- orthorhombic Sr2CaBi2Cu2O8 in Ccc2: r2SCAN+rVV10 net magnetic moment 0.00 μB/atom
- rhombohedral Ga2AlSn in R-3m: r²SCAN (remark: metallic, and in good metals electrons carry most of the heat) bulk over shear modulus 2.45, longitudinal sound speed 3.89 km/s, transverse sound speed 2.00 km/s, mean sound speed 2.24 km/s, Debye temperature 245 K, minimum lattice thermal conductivity 0.59 W/(m K)